Calculations on Ir7Rh3 (100) in C2/m (thickness t = 13.5 Å) with r²SCAN yield a work function of 4.9 eV.
With vdW-DF-cx, we obtain for ZrSe in Cmcm a density of states within about 0.4 eV of the Fermi level of 0.381 states/eV per atom.
Calculations on ordered In0.6Al0.4Sb (100) in I-4m2 (thickness t = 6.8 Å) with HSE06 yield a theoretical band gap of 0.5 eV.
Calculations on Co2CrS4 in P-42m with rVV10 yield a bulk modulus of 37 GPa.
Calculations on a (001) film of Y2Pt6Al (about 12 Å thick (on the ordered crystal's own axes), with Au for the outermost Pt) with PBEsol yield a theoretical band gap of 0.0 eV.
With r²SCAN, we obtain for pyrite palladium pernitride in Pa-3 a formation energy of 0.4 eV per atom.
Calculations on Ti incorporated on the Hf sublattice (next to 2 S and 4 Se) in a sheet of ordered Hf0.4Zr0.6S1.4Se0.6 (1 in every 4 substituted) with r²SCAN yield an ionization potential of 6.3 eV.
Calculations on Mo incorporated on the Au sublattice in δ-AuSn in P6_3/mmc (1 in every 16 substituted) with r²SCAN yield a substitution energy of 1.7 eV.
With r²SCAN, we obtain for Ga incorporated on the Al sublattice in Heusler ScAu2Al (1 in every 8 substituted) a substitution energy of 0.4 eV.
Calculations on a neutral P antisite on the As site (site 1 of 2) in ordered GaP0.75As0.25 in R3m (calculated in a cell of 48 atoms) with r²SCAN+rVV10 yield a theoretical widest gap near the Fermi level of 1.609 eV and a theoretical gap between filled and empty levels of 1.609 eV. In the lab, GaP0.75As0.25 (alloy, F-43m) shows a band gap of 2.12 eV (300 K, indirect, single-crystal epitaxial film, optical measurement).
With DD-RSH-CAM, we obtain for Ti substituting for Lu (site 3 of 4) in Sr3Lu4O9 in R3 (1 in 8) (remark: doubtful) a theoretical widest gap near the Fermi level of 4.370 eV.
Calculations on V4FeCo3Pt2Ni6 in C2 with MACE-MPA-0 (machine-learned potential) yield a formation energy of -0.2 eV per atom.